Computed values

[HSE06 hybrid DFT] C1 Li4 N2 S1 in P4/mmm, #123: computed band gap = 3.91 eV
[r2SCAN meta-GGA] Cu3 Ge1 in Cmmm, #65: formation energy = 0.11 eV/atom
[r2SCAN meta-GGA] Al2 Hg1 S4 in Fd-3m, #227: electron effective mass = 0.17 m_e
[HSE06 hybrid DFT] α-CsPbI₃ in Pm-3m, #221: computed band gap = 1.89 eV